Task: estimate the rev-vdW-DF2 result for H(ads) on Mo(321) with an existing C6H6 coverage of 1.2 nm⁻² (slab cell with a surface area of 1.67 nm²).
Answer: shortest bond from adsorbate H to surface Mo 1.90 Å